DFT results

Compound	Space group	Theory	Result
MgZrPd₂Cu₂Al₂	P-4m2	DFT-r2SCAN	Zr 4d orbital occupancy per atom 3.1; occupied Zr 4d band centre relative to E_F -2.75 eV; Pd 4d orbital occupancy per atom 9.3; occupied Pd 4d band centre relative to E_F -3.84 eV; Cu 3d orbital occupancy per atom 9.7; occupied Cu 3d band centre relative to E_F -3.38 eV
MgGaGe	R-3m	DFT-r2SCAN	V/N 21 A^3/atom
BaSi(PO₄)₂	R-3m	DFT-HSE06	computed E_g^dir 6.50 eV; computed energy gap including spin-orbit interaction 6.49 eV
Ca₂TaN₃	Cmce	DFT-r2SCAN	V/N 16 A^3/atom
C₆H₈N₂O	P2₁/c	r2SCAN+rVV10	hull distance 159 meV per atom; E_coh per atom 4.76 eV per atom; mass density 1.38 g/cc
YPd₄In	F-43m	DFT-r2SCAN	reflectivity at 450 nm 50 %; reflectivity at 550 nm 64 %; reflectivity at 633 nm 56 %; reflectivity at 650 nm 57 %
YCo₂RhSi₂	Imma	DFT-r2SCAN	Y 4d projected DOS at the Fermi level (states/eV per Y atom) 0.19; Co 3d projected DOS at the Fermi level (states/eV per Co atom) 0.22; Rh 4d projected DOS at the Fermi level (states/eV per Rh atom) 0.18; Si 3p projected DOS at the Fermi level (states/eV per Si atom) 0.072
CrPaTaO6	C2/c	r2SCAN+U	V/N 14 A^3/atom
K4SnSb2F14	P-1	DFT-r2SCAN	minimum antimony–fluorine bond distance d_min 1.96 angstrom; minimum tin–fluorine bond distance d_min 1.98 angstrom; minimum potassium–fluorine bond distance d_min 2.63 angstrom
Mo2FePt	Pmmm	DFT-r2SCAN	computed energy gap including spin-orbit interaction 0.00 eV
Ba2AcSbO6	R-3	r2SCAN shifted to the HSE06 gap	n_∞ 1.93; high-frequency relative permittivity 3.74; RI at 589 nm 1.96; static electronic birefringence 0.023; birefringence (λ = 589 nm) 0.025; Abbe number (ν_d) 43
Mg₂Ni₂AuZn₅	P4/mbm	DFT-r2SCAN	CIELAB lightness L* 83; color coordinate a* 4; CIE 1976 b* coordinate 0.00; C*_ab 4
SrMg₂Si₂	P2₁/m	DFT-r2SCAN	Drude plasma frequency 2.26 eV; rms band velocity at the Fermi level 5.43 ×10⁵ m/s; product of resistivity and mean free path 62.3 ×10⁻¹⁶ Ω m²; lowest plasma frequency ω_p 0.63 eV; largest principal value of ω_p 3.68 eV; product of resistivity and electron mean free path along the most favourable axis 26.3 ×10⁻¹⁶ Ω m²
Co₅Ni	Amm2	DFT-r2SCAN	V/N 11 A^3/atom
MgNiTiO(PO4)2	Pnma	r2SCAN+U	EFG V_zz (Mg) 1.57 ×10²¹ V/m²; (V_xx − V_yy)/V_zz at the Mg site 0.35; magnitude of the Mg quadrupole coupling constant 7.56 MHz; highest-frequency Mg NQR line 2.22 MHz; EFG V_zz (Ni) -0.56 ×10²¹ V/m²; (V_xx − V_yy)/V_zz at the Ni site 0.96
NiPt3	R-3m	DFT-r2SCAN	400–700 nm absorption cross section per volume of a sphere in water in the small-particle limit 13 μm²/μm³; 700–1350 nm absorption cross section per volume of a sphere in water in the small-particle limit 2.4 μm²/μm³